Pb₂Cu₃O₂(NO₃)₂(SeO₃)₂ in Cmc2₁, orthorhombic
functional: r2SCAN+rVV10
absolute local spin moment on Cu including SOC: 0.65 μ_B
spin contribution to the total magnetic moment with SOC: 2.99 μB per formula unit

Sc₂MgSn in P4/mmm, tetragonal
functional: r2SCAN meta-GGA
average volume per atom: 22.3 Å³/atom